Simulation summary

formula  space group  system  method  remark  mean electron mass [m_e]
ordered Fe₂TiSi₀.₅Ge₀.₅  P4/mmm, No. 123  1/1 SL  GGA-PBEsol  doubtful: the gap is so narrow that the bands may be inverted  0.92
InHSe  P-1  -  rev-vdW-DF2  -  0.23